Simulation summary

Ag₇Ga₂ (P3̄m1) / r2SCAN / volume: 17.1 A^3/atom